Computed values

When the gas-phase reaction ZrCp2Cl2 + H2O → ZrCpCl2(OH) + CpH is calculated with transition-state theory on ωB97M(2)//PBE0-D3(BJ) (remark: not checked against measurements; the barrier from the reactants' complex may be much higher), the log10 of the rate per molecule in s⁻¹ under 100 Pa of the co-reactant (200 °C) is -8.9, the log10 of the rate per molecule in s⁻¹ under 100 Pa of the co-reactant (300 °C) is -6.9 and the log10 of the rate per molecule in s⁻¹ under 100 Pa of the co-reactant (400 °C) is -5.4.

We ran transition-state theory on ωB97M(2)//PBE0-D3(BJ) on the gas-phase reaction MoCpEt(CO)3 + H2 → MoCpH(CO)3 + C2H6 (remark: not checked against measurements; oxidative addition wasn't searched) and found that its log10 of the rate per molecule in s⁻¹ under 100 Pa of the co-reactant (200 °C) is -17.6, its log10 of the rate per molecule in s⁻¹ under 100 Pa of the co-reactant (300 °C) is -13.8 and its log10 of the rate per molecule in s⁻¹ under 100 Pa of the co-reactant (400 °C) is -11.0.

We ran transition-state theory on CCSD(T)//PBE0-D3(BJ) on the gas-phase reaction SiMe3(NC4H8) + HF → SiMe2F(NC4H8) + CH4 (NC4H8: pyrrolidino) (remark: not checked against measurements; the barrier from the reactants' complex may be much higher) and found that its log10 of the rate per molecule in s⁻¹ under 100 Pa of the co-reactant (200 °C) is -13.5, its log10 of the rate per molecule in s⁻¹ under 100 Pa of the co-reactant (300 °C) is -10.8 and its log10 of the rate per molecule in s⁻¹ under 100 Pa of the co-reactant (400 °C) is -8.9.

We ran transition-state theory on CCSD(T)//PBE0-D3(BJ) on the gas-phase reaction SiMe3(NHSiMe3) + NH3 → SiMe2(NH2)(NHSiMe3) + CH4 (remark: not checked against measurements; the barrier from the reactants' complex may be much higher) and found that its log10 of the rate per molecule in s⁻¹ under 100 Pa of the co-reactant (200 °C) is -21.1, its log10 of the rate per molecule in s⁻¹ under 100 Pa of the co-reactant (300 °C) is -17.1 and its log10 of the rate per molecule in s⁻¹ under 100 Pa of the co-reactant (400 °C) is -14.2.

When the gas-phase reaction Zn(OEt)2 + H2O → Zn(OH)(OEt) + EtOH is calculated with transition-state theory on ωB97M-V//PBE0-D3(BJ) (remark: not checked against measurements; the saddle lies below the separated products; the reactants first form a complex; the barrier from the reactants' complex may be much higher), the log10 of the rate per molecule in s⁻¹ under 100 Pa of the co-reactant (200 °C) is 4.4, the log10 of the rate per molecule in s⁻¹ under 100 Pa of the co-reactant (300 °C) is 4.0 and the log10 of the rate per molecule in s⁻¹ under 100 Pa of the co-reactant (400 °C) is 3.8.

We ran transition-state theory on ωB97M-V//PBE0-D3(BJ) on the gas-phase reaction MoOBr3 + NH3 → MoOBr2(NH2) + HBr (remark: not checked against measurements; the barrier from the reactants' complex may be much higher) and found that its log10 of the rate per molecule in s⁻¹ under 100 Pa of the co-reactant (200 °C) is -3.2, its log10 of the rate per molecule in s⁻¹ under 100 Pa of the co-reactant (300 °C) is -2.2 and its log10 of the rate per molecule in s⁻¹ under 100 Pa of the co-reactant (400 °C) is -1.5.

We ran transition-state theory on ωB97M-V//PBE0-D3(BJ) on the gas-phase reaction NbCl5 + HF → NbFCl4 + HCl (remark: not checked against measurements; the barrier from the reactants' complex may be much higher) and found that its log10 of the rate per molecule in s⁻¹ under 100 Pa of the co-reactant (200 °C) is 2.8, its log10 of the rate per molecule in s⁻¹ under 100 Pa of the co-reactant (300 °C) is 2.9 and its log10 of the rate per molecule in s⁻¹ under 100 Pa of the co-reactant (400 °C) is 2.9.

When the gas-phase reaction TaEt5 + NH3 → TaEt4(NH2) + C2H6 is calculated with transition-state theory on ωB97M(2)//PBE0-D3(BJ) (remark: not checked against measurements; the barrier from the reactants' complex may be much higher), the log10 of the rate per molecule in s⁻¹ under 100 Pa of the co-reactant (200 °C) is -2.6, the log10 of the rate per molecule in s⁻¹ under 100 Pa of the co-reactant (300 °C) is -1.7 and the log10 of the rate per molecule in s⁻¹ under 100 Pa of the co-reactant (400 °C) is -1.1.